First-principles data

ScHfRuCo(110) surface (F-43m, no. 216) (8.9 Å thick layer) was studied in HISS+SOC, where its calculated energy band gap equals 0.00 eV.
Nb3V5(100) surface (Cmmm, no. 65) (7.8 Å thick layer) was studied in r2SCAN, where its density of electronic states g(E) within roughly 0.2 eV on either side of the Fermi level equals 1.034 states/eV per atom.
Within PBEsol, an Au_Ir center in Mg3Ir2Cu (C2/m, no. 12) (1 out of 8) is found to have a density of electronic states g(E) within roughly 0.4 eV on either side of the Fermi level of 0.297 states/eV per atom.
Within PBEsol, a neutral V_Sb center in SrScSb (I4/mmm, no. 139) (30-atom supercell) is found to have a density of electronic states g(E) within roughly 0.4 eV on either side of the Fermi level of 1.184 states/eV per atom.
The (11-20) surface of HfNbCSn (P-3m1) (8.2 Å film) was studied in HSE06, where its workfunction equals 3.78 eV.
Within MACE-MPA-0 (machine-learned potential), Ru2IrCo4 (R3m) is found to have a bulk modulus B of 245 GPa.
Ta2NbB4 (P1, no. 1) was studied in PET-MAD-S 1.6 (machine-learned potential), where its ΔH_f equals -0.85 eV/atom.
Within v2-sregTM, Ca3Pt2Au(100) surface (Cmmm, no. 65) (4.9 Å thick layer) (remark: doubtful) is found to have a workfunction of 2.84 eV.
Within TM, a Na_Si center in Co2AlSi2 (P-3m1, no. 164) (8.33% Na-doped) is found to have a density of electronic states g(E) within roughly 0.4 eV on either side of the Fermi level of 0.486 states/eV per atom.
An I_Se center (site 1 of 6) in Cd4Se3Te (P3m1, no. 156) (1 out of 18) was studied in r2SCAN, where its cell parameter a equals 4.455 angstrom, its lattice constant c equals 28.85 angstrom, its doped-site bond distance d_avg, averaged over the 4 nearest neighbours equals 3.067 angstrom and its volumetric strain based on volume per atom equals 1.968 %.
A neutral Si_Hf center in HfCoSi (Pnma, no. 62) (24-site supercell, all Δμ = 0 relative to the elemental phases) was studied in LDA (remark: doubtful: it includes the strain energy of another functional's geometry), where its formation enthalpy equals 3.13 eV.
Within PBEsol, CrP4(001) surface (C2/c, no. 15) (7.9 Å thick layer) (remark: doubtful) is found to have a magnetic moment per atom of 0.11 μ_B/atom.
Within PBEsol+DMFT, RuPb2 (P4/mmm, no. 123) is found to have a largest lasting magnetic moment of any d shell in the paramagnetic regime of 0.230 Bohr magnetons, a max. d-shell μ_inst of 1.500 Bohr magnetons and a mass enhancement m*/m of 1.198.
Within r2SCAN, Ge3Sn3Si2 (Cm) is found to have an electron effective mass m* of 0.12 mₑ.
A neutral V_Mo center (site 1 of 2) in WMo4N5 (P-6m2, no. 187) (40-atom supercell) was studied in r2SCAN+SOC (remark: doubtful: the cells may differ in a second way, such as a distortion that only some of them made, so their differences needn't come from the stated change), where its density of electronic states g(E) within roughly 0.4 eV on either side of the Fermi level equals 0.439 states/eV per atom.
A Mn_Ag center (site 1 of 2) in BeAg2SiSe4 (I-4, no. 82) (25% Mn-doped) was studied in PBEsol+U+SOC (remark: doubtful: the moment doesn't fit the electron count, so bands are partly filled on this k-mesh), where its net magnetic moment of the simulation cell (spin only) equals 4.125 Bohr magnetons, its highest spin magnetic moment among all atomic sites equals 4.329 Bohr magnetons and its maximum on-site orbital magnetic moment (absolute value) equals 0.033 Bohr magnetons.
Within PBEsol+D3(BJ), SrCaGe (F-43m, no. 216) (remark: doubtful: it includes the strain energy of another functional's geometry) is found to have a ΔH_f of -0.62 eV/atom.
Within rev-vdW-DF2, a neutral Mo_W center in NbWMo2 (Fm-3m, no. 225) (32-site supercell, all Δμ = 0 relative to the elemental phases) (remark: doubtful: it includes the strain energy of another functional's geometry) is found to have a formation enthalpy of 0.05 eV.
A neutral Se_Te center (next to 2 Mo and 1 W) in a sheet of WMo2Se3Te3 (27-atom supercell) was studied in HSE06 (remark: doubtful), where its electron affinity χ equals 3.52 eV.
Within r2SCAN+SOC, Ag3Cu2(110) surface (P4/mmm, no. 123) (8.0 Å thick layer) is found to have a density of electronic states g(E) within roughly 0.2 eV on either side of the Fermi level of 0.306 states/eV per atom.
La3In2Ga(10-10) surface (P-3m1, no. 164) (9.4 Å thick layer) was studied in r2SCAN, where its average nearest-neighbor distance ⟨d_NN⟩ equals 3.201 angstrom, its slab thickness between the outermost nuclei equals 7.516 angstrom and its shortest interatomic distance equals 3.119 angstrom.
Within r2SCAN, Rh4Co(10-11) surface (R-3m, no. 166) (4.6 Å thick layer) (remark: doubtful) is found to have an E_surf of 2.41 J m⁻².
A Cr_Al center in 211 MAX phase Nb2AlC (1 out of 8) was studied in r2SCAN, where its density of electronic states g(E) within roughly 0.4 eV on either side of the Fermi level equals 0.387 states/eV per atom, its spin polarisation near the Fermi level equals 5.36 %, its net magnetic moment of the simulation cell (spin only) equals 3.101 Bohr magnetons and its highest spin magnetic moment among all atomic sites equals 3.603 Bohr magnetons.
Within PBEsol, La3PSe2 (C2/m, no. 12) is found to have a Debye temperature (elastic) of 284.0 K.